Al7TiO12 [P1] / r²SCAN / theoretical density 4.160 g/cm^3 / average nearest-neighbor distance ⟨dNN⟩ 1.867 angstrom / unit cell dimension a 4.854 angstrom / lattice parameter b 4.980 angstrom / unit-cell parameter c 7.083 angstrom / average distance from Al to its 6 nearest neighbors 1.930 angstrom
MoSTe [P3m1], neutral H interstitial defect, 36-atom cell, from the pure elements / LDA (remark: doubtful: it includes the strain energy of another functional's geometry) / defect formation energy 0.60 eV
Cu2NiBa(11-20) surface [R3m], 10.4 Å film / LDA (remark: doubtful: it includes the strain energy of another functional's geometry) / surface formation energy 1.10 J m⁻²
PbZn3S4 [Pm-3m] / r²SCAN / E_f -0.48 eV per atom